First-principles data

## Hf₅NbC₅ in C2/m
DFT (r2SCAN) results
reflectivity (450 nm): 42 %
reflectivity (550 nm): 46 %
reflectivity (633 nm): 49 %
reflectivity (650 nm): 49 %

## Pd₈Bi₄S in Pmm2
DFT (r2SCAN) results
reflectivity (450 nm): 55 %
reflectivity (550 nm): 59 %
reflectivity (633 nm): 61 %
reflectivity (650 nm): 61 %

## Sr₂Au₂Al₃ in C2/m
DFT (r2SCAN) results
reflectivity (450 nm): 53 %
reflectivity (550 nm): 53 %
reflectivity (633 nm): 57 %
reflectivity (650 nm): 57 %

## AuSi in C2/m
DFT (r2SCAN) results
reflectivity (450 nm): 51 %
reflectivity (550 nm): 52 %
reflectivity (633 nm): 53 %
reflectivity (650 nm): 52 %